DFT results

| Crystal | Functional | Remark | log10 k_des(200 °C) in s⁻¹ | log10 k_des(300 °C) in s⁻¹ | log10 k_des(400 °C) in s⁻¹ |
|---|---|---|---|---|---|
| SiI2 adsorbed on the Mo (111) facet | detailed balance with unit sticking on rev-vdW-DF2 | this method missed its lab check on binding energies | -25.4 | -18.1 | -12.9 |